TiMo3Se2Te6 (space group P3m1, no. 156), (0001) plane strained biaxially by -1% by rev-vdW-DF2 -> mean density of states in a window of roughly ±0.4 eV centred on E_F 0.367 states/eV per atom, strain energy E_s 2.343 meV atom⁻¹, half-trace of the in-plane stress tensor (compression negative) -1.448 GPa
V5Pd7 (space group C2/m, no. 12) by r²SCAN -> mean density of states in a window of roughly ±0.4 eV centred on E_F 0.927 states/eV per atom
SrMn2N3 (space group Cmcm, no. 63), (010) plane strained biaxially by -0.75% by GGA-PBEsol -> mean density of states in a window of roughly ±0.4 eV centred on E_F 0.583 states/eV per atom, strain energy E_s 1.423 meV atom⁻¹, half-trace of the in-plane stress tensor (compression negative) -1.746 GPa
VMoS4 (space group C2/m, no. 12) by LDA -> mean density of states in a window of roughly ±0.4 eV centred on E_F 0.576 states/eV per atom
InBAs2 (space group Cm) by GGA-PBEsol -> mean density of states in a window of roughly ±0.4 eV centred on E_F 0.122 states/eV per atom
TiAl3Cu12 (space group Fmm2, no. 42) by GGA-PBEsol -> mean density of states in a window of roughly ±0.4 eV centred on E_F 0.316 states/eV per atom
MgNi2Si2 (space group Cmcm, no. 63) by GGA-PBEsol -> mean density of states in a window of roughly ±0.4 eV centred on E_F 0.351 states/eV per atom
Ba5YC6 (space group C2/m, no. 12), under uniaxial strain of -0.75% in the [010] direction by optB88-vdW -> mean density of states in a window of roughly ±0.4 eV centred on E_F 1.123 states/eV per atom
Fe5Co2Ni5 (space group C2/m), +3.38% shear strain between [010] and [001] by GGA-PBEsol -> mean density of states in a window of roughly ±0.4 eV centred on E_F 0.982 states/eV per atom, electron spin polarization in an energy window around E_F -43.20 %, largest local spin magnetic moment μ_spin 2.662 μB, strain energy E_s 5.187 meV atom⁻¹, tangential stress 4.569 GPa
Ba4Zr4O11 (space group Amm2, no. 38) by revTPSS -> mean density of states in a window of roughly ±0.4 eV centred on E_F 0.140 states/eV per atom
Ag8CuIn3 (space group P3m1) by HSE06 -> mean density of states in a window of roughly ±0.4 eV centred on E_F 0.227 states/eV per atom
Co7SnAl4 (space group P-3m1, no. 164) by GGA-PBEsol -> mean density of states in a window of roughly ±0.4 eV centred on E_F 0.891 states/eV per atom, electron spin polarization in an energy window around E_F -49.09 %, Voigt–Reuss–Hill shear modulus 69.36 GPa, VRH Young's modulus 183.6 GPa, elastic modulus C11 322.8 GPa, elastic modulus C12 121.3 GPa
Ta2RuAl3 (space group P6_3/mmc, no. 194) by rSCAN -> mean density of states in a window of roughly ±0.4 eV centred on E_F 0.608 states/eV per atom
Fe5Co6In (space group Immm), -1.6% biaxial strain in the (001) plane by r²SCAN -> mean density of states in a window of roughly ±0.4 eV centred on E_F 0.281 states/eV per atom, electron spin polarization in an energy window around E_F 1.63 %, largest local spin magnetic moment μ_spin 3.100 μB, strain energy E_s 8.266 meV atom⁻¹, half-trace of the in-plane stress tensor (compression negative) -7.063 GPa
In4Al2N3As3 (space group P3m1, no. 156) by WC -> mean density of states in a window of roughly ±0.4 eV centred on E_F 0.132 states/eV per atom
tetragonal Nb5Ge3, (100) plane strained biaxially by +1% by HSE06 -> mean density of states in a window of roughly ±0.4 eV centred on E_F 0.353 states/eV per atom, strain energy E_s 4.220 meV atom⁻¹, half-trace of the in-plane stress tensor (compression negative) 4.014 GPa